We ran DFT-PBEsol on Ru8V4Mg3Ge (Pm-3m, No. 221) and found that its net magnetization is 0.00 μB per atom.
We ran DFT-r2SCAN on La2Th3Ge3C (P63/mcm) (remark: the magnetic order is undecided) and found that its net magnetization is 0.08 μB per atom.
When La4O4TeSe (P-3m1, No. 164) is calculated with DFT-r2SCAN, the net magnetization is 0.00 μB per atom.
We ran DFT-r2SCAN on Al3Nb3C (Fd-3m, No. 227) and found that its net magnetization is 0.00 μB per atom.
When Ba3Th3MoSb2 (P-62m) is calculated with DFT-PBEsol, the net magnetization is 0.00 μB per atom.
We ran DFT-r2SCAN on Nb2N3 (Immm, No. 71) and found that its net magnetization is 0.00 μB per atom.
We ran r2SCAN+U+rVV10 on Tc2W2O13 (C2, No. 5) and found that its net magnetization is 0.00 μB per atom.
When Zn3Cu2Ni2Ge (Pn-3m, No. 224) is calculated with r2SCAN+rVV10, the net magnetization is 0.00 μB per atom.
When Sc2O2Te (I4/mmm, No. 139) is calculated with r2SCAN+rVV10, the net magnetization is 0.00 μB per atom.
We ran r2SCAN+rVV10 on ScRbTe2 (P6_3/mmc, No. 194) and found that its net magnetization is 0.00 μB per atom.
When Zn2La5KGe2O6 (P-3m1, No. 164) is calculated with DFT-r2SCAN, the net magnetization is 0.00 μB per atom.
When AlCdLiTe3 (C222, No. 21) is calculated with r2SCAN+rVV10, the net magnetization is 0.00 μB per atom.
When Cu2SiTe2Se (Cc, No. 9) is calculated with r2SCAN+rVV10, the net magnetization is 0.00 μB per atom.
When Pd2RuCo3 (R3m, No. 160) is calculated with DFT-r2SCAN (remark: the magnetic order is undecided), the net magnetization is 0.25 μB per atom.
We ran DFT-r2SCAN on PbAl7Ga7CdAs16 (C2, No. 5) and found that its net magnetization is 0.00 μB per atom.
We ran r2SCAN+U on Ni18ThO20 (P4/nmm) and found that its net magnetization is 0.00 μB per atom.
We ran DFT-r2SCAN on V2LaSr2O7 (I4/mmm, No. 139) and found that its net magnetization is 0.00 μB per atom.
When Sc2Ru2In (P4/mbm) is calculated with DFT-r2SCAN, the net magnetization is 0.00 μB per atom.
We ran r2SCAN+rVV10 on InSb3O6(PO4)2 (R-3m) and found that its net magnetization is 0.00 μB per atom.
When Al9GaIn2Sb12 (Pm, No. 6) is calculated with r2SCAN+rVV10, the net magnetization is 0.00 μB per atom.
We ran DFT-r2SCAN on Pb3Hf6C4 (P-6m2, No. 187) and found that its net magnetization is 0.00 μB per atom.
When Nb5Ba5O14 (P2/m, No. 10) is calculated with DFT-r2SCAN (remark: the magnetic order is undecided), the net magnetization is 0.02 μB per atom.
We ran DFT-r2SCAN on ZrAl2BaO6 (C2/c, No. 15) and found that its net magnetization is 0.00 μB per atom.
We ran DFT-HSE06 on AlZn2PN4 (Pc, No. 7) and found that its net magnetization is 0.00 μB per atom.
When Nb5Bi2Na7O21 (R3, No. 146) is calculated with DFT-r2SCAN, the net magnetization is 0.00 μB per atom.
We ran r2SCAN+rVV10 on MoGaTe2Se (R3m, No. 160) and found that its net magnetization is 0.00 μB per atom.
We ran DFT-r2SCAN on Sn7Al5Ti18N9 (Amm2, No. 38) and found that its net magnetization is 0.00 μB per atom.
When Zn6As3Br2Cl (I2_12_12_1, No. 24) is calculated with DFT-r2SCAN, the net magnetization is 0.00 μB per atom.
When Al2Mg2Se5 (C2, No. 5) is calculated with r2SCAN+rVV10, the net magnetization is 0.00 μB per atom.
When ReW5C6 (P-62m, No. 189) is calculated with DFT-r2SCAN, the net magnetization is 0.00 μB per atom.
When GaIn4Pd3Cs3 (P-6m2, No. 187) is calculated with r2SCAN+rVV10, the net magnetization is 0.00 μB per atom.
When MgZnSe4 (P21/c) is calculated with DFT-r2SCAN, the net magnetization is 0.00 μB per atom.